Within PBEsol + harmonic transition-state theory on rescaled r²SCAN geometries and vibrations, I_i diffusion in AlTiN2 in I41/amd, tetragonal (stable site: I in place of N, N pushed out, fastest path inside the (001) plane, 1 bar partial pressure of both HI and H2, dilute, no compound forming) (remark: not checked against measurements; the small cell strains the interstitial, raising its energy; the small cell strains the saddle, raising its energy; one saddle of the network is mostly a move of host atoms, with an assumed prefactor; a lower path may have been missed; reaching this path from the most stable site may cost more) is found to have a log₁₀ of the permeability Φ (atoms m⁻¹ s⁻¹) at 100 °C of -221.4, a log₁₀ of the permeability Φ (atoms m⁻¹ s⁻¹) at 400 °C of -115.6 and a log₁₀ of the permeability Φ (atoms m⁻¹ s⁻¹) at 800 °C of -66.3.

Within r²SCAN + harmonic transition-state theory, He_i diffusion in HfN (hafnium mononitride) in Fm-3m, cubic (He partial pressure 1 bar, ideal dilute solution model, compounds not considered) (remark: not checked against measurements) is found to have a log₁₀ of the permeability Φ (atoms m⁻¹ s⁻¹) at 100 °C of -58.4, a log₁₀ of the permeability Φ (atoms m⁻¹ s⁻¹) at 400 °C of -25.2 and a log₁₀ of the permeability Φ (atoms m⁻¹ s⁻¹) at 800 °C of -9.8.

O_i diffusion in Mo2C (dimolybdenum carbide) in Pbcn, orthorhombic (along [001], where transport is fastest, 1 bar O2 atmosphere, treated as an ideal dilute solution without compound formation) was studied in r²SCAN + harmonic transition-state theory (remark: not checked against measurements; the lowest interstitial has a host atom off its site, which may take a high barrier to reach; in the undisturbed crystal it would dissolve less, bind to vacancies more strongly and perhaps move faster; reaching this path from the most stable site may cost more; beyond the dilute limit, so only a formal value), where its log₁₀ of the permeability Φ (atoms m⁻¹ s⁻¹) at 100 °C equals 11.9 and its log₁₀ of the permeability Φ (atoms m⁻¹ s⁻¹) at 400 °C equals 14.2.

Within r²SCAN + harmonic transition-state theory, S_i diffusion in W (tungsten) in Pm-3n, cubic (at 1 bar S2, assuming a dilute solution and no compound formation) (remark: not checked against measurements) is found to have a log₁₀ of the permeability Φ (atoms m⁻¹ s⁻¹) at 100 °C of -40.8, a log₁₀ of the permeability Φ (atoms m⁻¹ s⁻¹) at 400 °C of -14.9 and a log₁₀ of the permeability Φ (atoms m⁻¹ s⁻¹) at 800 °C of -2.8.